At the r2SCAN level, Au4In3Sn2 [P63/mmc] shows a mean atomic volume of 23.0 A^3/atom.
According to HSEsol, NaKRbSb [F-43m] has a computed band gap E_g of 1.39 eV.